First-principles data

Compound, System, Functional, Remark, Result
amorphous HfO2 with 6.7 OH per nm², "reaction OH* + OctSH → C8H17S* + H2O (OctSH = 1-octanethiol), 2.39 nm² cell, gas at 10 Pa", transition-state theory on HSE06-D3(BJ)//r2SCAN+rVV10, not checked against measurements; one patch of a glass that a learned potential made, Arrhenius activation energy of desorption of the gaseous product (250 °C) 0.78 eV; log10 of the rate constant of desorption of the gaseous product in s⁻¹ (250 °C) 9.2
amorphous SiO2 with 4.1 OH per nm², "reaction C4H7O2* + H2O → nPrCOOH + OH* at a full inhibitor layer of butanoic acid (bound by nPrCOOH + OH* → C4H7O2* + H2O; 3.4 per nm²), 1.45 nm² cell, gas at 10 Pa", transition-state theory on optB88-vdW//r2SCAN+rVV10, r2SCAN+rVV10 missed its lab check on layers' densities and losses; one patch of a glass that a learned potential made; the slab has a lower form, Arrhenius activation energy of desorption of the gaseous product (250 °C) 1.27 eV; log10 of the rate constant of desorption of the gaseous product in s⁻¹ (250 °C) 6.8
hydroxylated (0001) surface of hexagonal La2O3 with 10.0 OH groups per nm², "reaction [C6H6N]* + HfCl4 → Cl* + [C6H6N]HfCl3 at a full inhibitor layer of aniline (bound by aniline + OH* → C6H6N* + H2O; 3.3 per nm²), A = 1.20 nm², P = 10 Pa", transition-state theory on r2SCAN+rVV10, "not checked against measurements; in the adsorbed product the ligand only bridges to the surface; other bonds change too; the slab has a lower form; the surface has many forms, and lower ones may exist; with estimated vibrations", Arrhenius activation energy of desorption of the gaseous product (250 °C) 1.33 eV; log10 of the prefactor of desorption of the gaseous product in s⁻¹ (250 °C) 20.7; log10 of the rate constant of desorption of the gaseous product in s⁻¹ (250 °C) 7.9
θ-TaN(0001) slab with a complete layer of NH sitting where the next N atoms would be, "reaction N-H* + Ru(EtCp)2 → N-Ru(EtCp)* + EtCpH (Ru(EtCp)2 = bis(ethylcyclopentadienyl)ruthenium), A = 0.89 nm², P = 10 Pa", transition-state theory on rev-vdW-DF2//r2SCAN+rVV10, not checked against measurements; its electronic state is in doubt, Arrhenius activation energy of desorption of the gaseous product (250 °C) 0.54 eV; log10 of the rate constant of desorption of the gaseous product in s⁻¹ (250 °C) 11.9
bare (110) face of tungsten, "reaction C6H5* + H2 → C6H6 + H* at a full inhibitor layer of C6H6 (bound by C6H6 → C6H5* + ½ H2; 2.7 per nm²), A = 1.48 nm², P = 10 Pa", transition-state theory on optB88-vdW//r2SCAN+rVV10, r2SCAN+rVV10 missed its lab check on layers' densities and losses, Arrhenius activation energy of desorption of the gaseous product (250 °C) 1.97 eV; log10 of the rate constant of desorption of the gaseous product in s⁻¹ (250 °C) -1.5
"Si(100)-(2×1), with one H on each dimer atom, carrying the product of Si-H* + MoO2Cl2 → Si-MoO2Cl* + HCl (with one of its O inserted into a bond of the surface)", "reaction MoOCl(μ-O)* + H2 → MoHO(μ-O)* + HCl, A = 1.18 nm², P = 10 Pa", transition-state theory on HSE06-D3(BJ)//r2SCAN+rVV10, not checked against measurements; the precursor's own reaction is doubtful, Arrhenius activation energy of desorption of the gaseous product (250 °C) 0.46 eV; log10 of the rate constant of desorption of the gaseous product in s⁻¹ (250 °C) 11.8
amorphous Al2O3 with 7.2 F per nm², "reaction [C6H6N]H* + Ru(EtCp)2 → [C6H6N]Ru(EtCp)* + EtCpH (Ru(EtCp)2 = bis(ethylcyclopentadienyl)ruthenium) at a full inhibitor layer of aniline (bound by aniline → aniline*; 0.9 per nm²), 1.11 nm² cell, gas at 10 Pa", transition-state theory on r2SCAN+rVV10, not checked against measurements; one patch of a glass that a learned potential made; the separated products may be too high; the slab has a lower form; with estimated vibrations, Arrhenius activation energy of desorption of the gaseous product (250 °C) 1.03 eV; log10 of the prefactor of desorption of the gaseous product in s⁻¹ (250 °C) 18.1; log10 of the rate constant of desorption of the gaseous product in s⁻¹ (250 °C) 8.1
bare TiN(100), "reaction [CH3O3S]* + Ru(tmm)(CO)3 → [CH3O3S]Ru(tmm)(CO)2* + CO (Ru(tmm)(CO)3 = tricarbonyl(trimethylenemethane)ruthenium) at a full inhibitor layer of methanesulfonic acid (bound by MeSO3H → CH3SO3* + ½ H2; 5.6 per nm²), less one molecule per cell,, 1.78 nm² cell, gas at 10 Pa", transition-state theory on optB88-vdW//r2SCAN+rVV10, not checked against measurements; its electronic state is in doubt; with estimated vibrations, Arrhenius activation energy of desorption of the gaseous product (250 °C) 0.85 eV; log10 of the rate constant of desorption of the gaseous product in s⁻¹ (250 °C) 7.6
bare (110) face of molybdenum, "reaction C9H13O3Si* + H2 → SiPh(OMe)3 + H* at a full inhibitor layer of trimethoxy(phenyl)silane (bound by SiPh(OMe)3 → SiC9H13O3* + ½ H2; 1.3 per nm²), A = 1.54 nm², P = 10 Pa", transition-state theory on rev-vdW-DF2//r2SCAN+rVV10, r2SCAN+rVV10 missed its lab check on layers' densities and losses, Arrhenius activation energy of desorption of the gaseous product (250 °C) 3.73 eV; log10 of the rate constant of desorption of the gaseous product in s⁻¹ (250 °C) -13.6
a-MoO3 with 4.1 OH/nm² (Mo native oxide model), "reaction O-H* + HfCl4 → O-HfCl3* + HCl at a full inhibitor layer of pyridine (bound by pyridine → C5H4N* + H*; 2.0 per nm²), less one molecule per cell,, A = 1.46 nm², P = 10 Pa", transition-state theory on rev-vdW-DF2//r2SCAN+rVV10, not checked against measurements; a structure isn't fully relaxed; one patch of a glass that a learned potential made; with estimated vibrations, Arrhenius activation energy of desorption of the gaseous product (250 °C) 0.44 eV; log10 of the rate constant of desorption of the gaseous product in s⁻¹ (250 °C) 11.3
"Cu2O(100) with 5.6 bridging OH per nm² (a model of copper's native oxide), carrying the product of O-H* + Ru(acac)2(CO)2 → O-Ru(acac)(CO)2* + Hacac", "reaction Ru(acac)(CO)2* + H2 → RuH(CO)2* + Hacac, A = 1.43 nm², P = 10 Pa", transition-state theory on optB88-vdW//r2SCAN+rVV10, not checked against measurements; the precursor's own reaction is doubtful; the reference surface relaxed to a lower form; the surface rearranged as it relaxed, Arrhenius activation energy of desorption of the gaseous product (250 °C) 1.53 eV; log10 of the rate constant of desorption of the gaseous product in s⁻¹ (250 °C) 5.0
"bare NiSi(010) surface, indexed in Pnma with b as the shortest axis", "reaction [C4H9S]* + Ru(tmm)(CO)3 → [C4H9S]Ru(tmm)(CO)2* + CO (Ru(tmm)(CO)3 = tricarbonyl(trimethylenemethane)ruthenium) at a full inhibitor layer of butanethiol (bound by BuSH → C4H9S* + H*; 4.4 per nm²), A = 1.13 nm², P = 10 Pa", transition-state theory on rev-vdW-DF2//r2SCAN+rVV10, not checked against measurements; the slab has a lower form; with estimated vibrations, Arrhenius activation energy of desorption of the gaseous product (250 °C) 0.70 eV; log10 of the rate constant of desorption of the gaseous product in s⁻¹ (250 °C) 9.4
"wurtzite CoO(0001) with 5.7 bridging OH per nm² (a model of cobalt's native oxide), carrying the product of Ru(EtCp)2 → C14H17Ru* + H* (by C-H scission, and then H2O leaves to the gas, taking the surface's OH with it)", "reaction Ru(EtCp)(C7H8)* + H2 → RuH(C7H8)* + EtCpH, 1.40 nm² cell, gas at 10 Pa", transition-state theory on rev-vdW-DF2//r2SCAN+rVV10, not checked against measurements; other bonds change too; the precursor's own reaction is doubtful; this method nearly closes the oxide's gap, Arrhenius activation energy of desorption of the gaseous product (250 °C) 0.69 eV; log10 of the rate constant of desorption of the gaseous product in s⁻¹ (250 °C) 10.9
"hydroxylated (-111) surface of monoclinic ZrO2, with 4.5 bridging OH groups per nm²", "reaction C2H5O* + H2O → EtOH + OH* at a full inhibitor layer of ethanol (bound by EtOH + OH* → C2H5O* + H2O; 4.5 per nm²), A = 1.33 nm², P = 10 Pa", transition-state theory on r2SCAN+rVV10, this method missed its lab check on layers' densities and losses; other bonds change too, Arrhenius activation energy of desorption of the gaseous product (250 °C) 0.62 eV; log10 of the prefactor of desorption of the gaseous product in s⁻¹ (250 °C) 17.9; log10 of the rate constant of desorption of the gaseous product in s⁻¹ (250 °C) 12.0
clean (001) surface of C54-TiSi2, "reaction C4H7O* + H2O → butanal + OH* at a full inhibitor layer of butanal (bound by butanal → C4H7O* + H*; 3.8 per nm²), A = 1.57 nm², P = 10 Pa", transition-state theory on r2SCAN+rVV10, this method missed its lab check on layers' densities and losses; the slab has a lower form, Arrhenius activation energy of desorption of the gaseous product (250 °C) 1.26 eV; log10 of the prefactor of desorption of the gaseous product in s⁻¹ (250 °C) 17.6; log10 of the rate constant of desorption of the gaseous product in s⁻¹ (250 °C) 5.5
bare Cu(111), "reaction C8H17S* + H2O → OctSH + OH* at a full inhibitor layer of 1-octanethiol (bound by OctSH → C8H17S* + ½ H2; 6.1 per nm²), 1.48 nm² cell, gas at 10 Pa", transition-state theory on optB88-vdW//r2SCAN+rVV10, r2SCAN+rVV10 missed its lab check on layers' densities and losses, Arrhenius activation energy of desorption of the gaseous product (250 °C) 1.76 eV; log10 of the rate constant of desorption of the gaseous product in s⁻¹ (250 °C) 4.2